Calculated properties

dititanium carbide (space group #141), P-for-C substitution, 1 out of 8 by MGGAC -> DOS near E$_F$ (about ±0.4 eV) 0.567 states/eV per atom
CaNi4AsP2 (space group P4/mmm), neutral P vacancy, 32-atom cell by r2SCAN+SOC -> DOS near E$_F$ (about ±0.4 eV) 0.548 states/eV per atom
Ga$_8$TaTe$_7$ (space group #164), pair in the far arrangement by DFT-LDA -> DOS near E$_F$ (about ±0.4 eV) 0.251 states/eV per atom
Zr$_2$TiSi$_2$ (space group #127) by optB88-vdW -> DOS near E$_F$ (about ±0.4 eV) 0.854 states/eV per atom
Y$_2$AuAg$_3$ (space group #99) by HISS -> DOS near E$_F$ (about ±0.4 eV) 0.273 states/eV per atom
AgCuSn (space group #216), Pb-for-Ag substitution, 1 out of 8 by r2SCAN+rVV10 -> DOS near E$_F$ (about ±0.4 eV) 0.345 states/eV per atom
Hf5Al11 (space group P4mm), neutral Al vacancy (site 4 of 7), 32-atom cell by rev-vdW-DF2 -> DOS near E$_F$ (about ±0.4 eV) 0.395 states/eV per atom
TaMoIr$_2$ (space group #123) by HSE06 hybrid DFT -> DOS near E$_F$ (about ±0.4 eV) 0.572 states/eV per atom
Cr$_4$Al$_3$ (space group #139), Zn-for-Al substitution (next to 8 Al and 6 Cr), 1 out of 15 by r2SCAN meta-GGA (remark: doubtful) -> DOS near E$_F$ (about ±0.4 eV) 0.360 states/eV per atom, spin polarization P close to the Fermi level 35.90 %, M$_{tot}$ per cell 3.912 μB, largest local spin magnetic moment μ$_{spin}$ 1.952 μB
SrMg$_6$La$_5$ (space group #12), neutral Mg on the La site (site 3 of 3), calculated in a cell of 24 atoms by r2SCAN+SOC -> DOS near E$_F$ (about ±0.4 eV) 1.008 states/eV per atom
Sc$_3$P$_2$ (space group #62), Sb-for-P substitution (7-fold site), 1 out of 16 by r2SCAN+D3(BJ)-ATM+SOC -> DOS near E$_F$ (about ±0.4 eV) 0.688 states/eV per atom
Ti$_7$As$_2$S$_2$ (space group #44), Cl-for-S substitution, 1 out of 6 by DFT (PBEsol) -> DOS near E$_F$ (about ±0.4 eV) 0.636 states/eV per atom
La$_2$AuZnSi$_2$ (space group #187), neutral Au vacancy defect, calculated in a cell of 24 atoms by DFT (PBEsol) -> DOS near E$_F$ (about ±0.4 eV) 0.684 states/eV per atom
Ta$_2$RuFe$_3$ (space group #194) by HSE06 hybrid DFT -> DOS near E$_F$ (about ±0.4 eV) 0.563 states/eV per atom, spin polarization P close to the Fermi level 22.85 %, largest local spin magnetic moment μ$_{spin}$ 3.152 μB
La$_2$Ir$_2$Cu (space group #12), Hf-for-La substitution, 1 out of 12 by r2SCAN+SOC -> DOS near E$_F$ (about ±0.4 eV) 0.603 states/eV per atom
ZrNbTe4 (space group P-3m1) by rev-vdW-DF2 -> DOS near E$_F$ (about ±0.4 eV) 0.513 states/eV per atom
Y$_2$Cu$_4$GaAl$_3$ (space group #115) by DFT (PBEsol) -> DOS near E$_F$ (about ±0.4 eV) 0.490 states/eV per atom
Y6CoNiTe2 (space group Pm) by HSE12s -> DOS near E$_F$ (about ±0.4 eV) 0.703 states/eV per atom, ΔE$_{mix}$ vs. P21/m Y$_3$CoTe and P21/m Y$_3$NiTe 5.352 meV/atom
Au$_9$Ag$_2$Sn (space group #123), neutral Sn on the Ag site, calculated in a cell of 24 atoms by r2SCAN+SOC -> DOS near E$_F$ (about ±0.4 eV) 0.327 states/eV per atom
TaSn3S2Se6 (space group P3m1), neutral S-on-Se antisite (site 5 of 6), 36-atom cell by HISS -> DOS near E$_F$ (about ±0.4 eV) 0.166 states/eV per atom
Sc2Pt2In (space group P4/mbm), neutral Pt vacancy, 30-atom cell by HISS -> DOS near E$_F$ (about ±0.4 eV) 0.458 states/eV per atom
La2Pd4As3Te (space group P-4m2) by rev-vdW-DF2 -> DOS near E$_F$ (about ±0.4 eV) 0.455 states/eV per atom
NbW$_6$CN$_6$ (space group #156) by HSE06 hybrid DFT -> DOS near E$_F$ (about ±0.4 eV) 0.353 states/eV per atom
HfZr$_3$GaSi (space group #5) by r2SCAN meta-GGA -> DOS near E$_F$ (about ±0.4 eV) 0.744 states/eV per atom, arithmetic mean of the Voigt and Reuss shear moduli 80.84 GPa, Hill-averaged Young's modulus 199.1 GPa, ΔE$_{mix}$ vs. I422 Zr$_4$GaSi and I422 Hf$_4$GaSi 2.643 meV/atom, Poisson's ratio from the Hill-averaged bulk and shear moduli 0.232, longitudinal sound speed in the polycrystalline material 5.471 km/s
Rb$_6$AsBi (space group #187) by DFT (PBEsol) -> DOS near E$_F$ (about ±0.4 eV) 0.816 states/eV per atom
RbLiHgF$_6$ (space group #149), neutral native F interstitial, calculated in a cell of 27 atoms by MS-B86bl -> DOS near E$_F$ (about ±0.4 eV) 0.413 states/eV per atom
Mg$_2$Au$_9$Zn (space group #123) by HSEsol (remark: doubtful) -> DOS near E$_F$ (about ±0.4 eV) 0.230 states/eV per atom
Hf$_4$MoC$_3$N$_2$ (space group #166), neutral Hf vacancy defect (site 1 of 2), calculated in a cell of 30 atoms by DFT-LDA -> DOS near E$_F$ (about ±0.4 eV) 0.234 states/eV per atom
VSnO$_2$ (space group #166), Pb-for-Sn substitution, dopant: Pb, 25% by DFT-LDA -> DOS near E$_F$ (about ±0.4 eV) 0.755 states/eV per atom, spin polarization P close to the Fermi level 81.06 %, M$_{tot}$ per cell 7.232 μB, largest local spin magnetic moment μ$_{spin}$ 1.555 μB
Hf$_6$NbC$_7$ (space group #166), neutral native C interstitial, calculated in a cell of 42 atoms by r2SCAN-L -> DOS near E$_F$ (about ±0.4 eV) 0.200 states/eV per atom
ZrNiGe$_2$ (space group #129), neutral Zr vacancy defect, calculated in a cell of 32 atoms by HSE12s -> DOS near E$_F$ (about ±0.4 eV) 0.461 states/eV per atom
Mg$_4$Ag$_3$ (space group #148), neutral Mg vacancy defect (next to 7 Ag and 7 Mg), calculated in a cell of 28 atoms by HSE06 hybrid DFT -> DOS near E$_F$ (about ±0.4 eV) 0.282 states/eV per atom